La1 O6 Sb1 Ti1 [P312], at 600 K by r2SCAN meta-GGA -> κ_lat 2.7 W/mK, lattice thermal conductivity κ_pure of isotopically pure material 2.7 W/mK, lattice contribution to the thermal conductivity with 100 nm grains 2.3 W/mK, phonon thermal diffusivity D_ph 0.94 mm²/s, volumetric specific heat at constant volume 2.81 MJ/(m³ K), anharmonic linewidth/frequency (heat-capacity-weighted, %) 4.5
Cr2 I1 O4 P1 [P2₁/c], at 300 K by r2SCAN+U -> κ_lat 2.4 W/mK, lattice thermal conductivity κ_pure of isotopically pure material 2.4 W/mK, lattice contribution to the thermal conductivity with 100 nm grains 2.0 W/mK, phonon thermal diffusivity D_ph 1.2 mm²/s, volumetric specific heat at constant volume 1.95 MJ/(m³ K), anharmonic linewidth/frequency (heat-capacity-weighted, %) 1.9
Co1 Cu1 Ge1 S4 [Imma], at 300 K by r2SCAN meta-GGA -> κ_lat 12 W/mK, lattice thermal conductivity κ_pure of isotopically pure material 12 W/mK, lattice contribution to the thermal conductivity with 100 nm grains 5.4 W/mK, phonon thermal diffusivity D_ph 5.5 mm²/s, volumetric specific heat at constant volume 2.22 MJ/(m³ K), anharmonic linewidth/frequency (heat-capacity-weighted, %) 1.0
Ni3 Ta1 [Pmmn], at 300 K by r2SCAN meta-GGA (remark: metallic, and in good metals electrons carry most of the heat; the lattice part leaves out scattering by electrons, so may be too high) -> κ_lat 9.4 W/mK, lattice thermal conductivity κ_pure of isotopically pure material 9.8 W/mK, lattice contribution to the thermal conductivity with 100 nm grains 6.8 W/mK, phonon thermal diffusivity D_ph 2.9 mm²/s, volumetric specific heat at constant volume 3.21 MJ/(m³ K), anharmonic linewidth/frequency (heat-capacity-weighted, %) 0.75
Ir3 Si4 [Pnma], at 300 K by r2SCAN meta-GGA (remark: metallic, and in good metals electrons carry most of the heat; the lattice part leaves out scattering by electrons, so may be too high) -> κ_lat 8.5 W/mK, lattice thermal conductivity κ_pure of isotopically pure material 8.6 W/mK, lattice contribution to the thermal conductivity with 100 nm grains 5.3 W/mK, phonon thermal diffusivity D_ph 3.5 mm²/s, volumetric specific heat at constant volume 2.47 MJ/(m³ K), anharmonic linewidth/frequency (heat-capacity-weighted, %) 1.0
As3 Ca3 Ga1 [Pnma], at 300 K by r2SCAN meta-GGA -> lattice thermal conductivity along the a axis 1.5 W/mK, lattice thermal conductivity κ_l in the b direction 3.1 W/mK, phonon thermal conductivity parallel to c 1.3 W/mK
Ca5 Cl1 Cr3 O12 [P6₃], at 300 K by r2SCAN+U -> κ_lat 1.4 W/mK, lattice thermal conductivity κ_pure of isotopically pure material 1.4 W/mK, lattice contribution to the thermal conductivity with 100 nm grains 1.3 W/mK, phonon thermal diffusivity D_ph 0.62 mm²/s, volumetric specific heat at constant volume 2.26 MJ/(m³ K), anharmonic linewidth/frequency (heat-capacity-weighted, %) 4.7
HfZrRh2Sb2 [R3m], at 300 K by r2SCAN meta-GGA -> κ_lat 14 W/mK, lattice thermal conductivity κ_pure of isotopically pure material 14 W/mK, lattice contribution to the thermal conductivity with 100 nm grains 8.2 W/mK, phonon thermal diffusivity D_ph 7.3 mm²/s, volumetric specific heat at constant volume 1.91 MJ/(m³ K), anharmonic linewidth/frequency (heat-capacity-weighted, %) 0.37
Al2 Be1 N4 Si1 [I4̄2m], at 300 K by r2SCAN meta-GGA -> lattice thermal conductivity along the a axis 100 W/mK, lattice thermal conductivity κ_l in the b direction 100 W/mK, phonon thermal conductivity parallel to c 120 W/mK
Eu5 O12 Ru2 [C2/m], at 600 K by r2SCAN meta-GGA -> κ_lat 4.2 W/mK, lattice thermal conductivity κ_pure of isotopically pure material 4.2 W/mK, lattice contribution to the thermal conductivity with 100 nm grains 3.1 W/mK, phonon thermal diffusivity D_ph 1.5 mm²/s, volumetric specific heat at constant volume 2.83 MJ/(m³ K), anharmonic linewidth/frequency (heat-capacity-weighted, %) 2.9
triclinic CaGe₂O₅, at 600 K by r2SCAN meta-GGA -> κ_lat 4.0 W/mK, lattice thermal conductivity κ_pure of isotopically pure material 4.0 W/mK, lattice contribution to the thermal conductivity with 100 nm grains 3.4 W/mK, phonon thermal diffusivity D_ph 1.2 mm²/s, volumetric specific heat at constant volume 3.32 MJ/(m³ K), anharmonic linewidth/frequency (heat-capacity-weighted, %) 3.8
Ge1 Si1 Ti1 [C2/c], at 600 K by r2SCAN meta-GGA (remark: metallic, and in good metals electrons carry most of the heat; by r2SCAN, their part is 55 W/(m K) at 300 K; the lattice part leaves out scattering by electrons, so may be too high) -> lattice thermal conductivity along the a axis 4.7 W/mK, lattice thermal conductivity κ_l in the b direction 4.1 W/mK, phonon thermal conductivity parallel to c 6.8 W/mK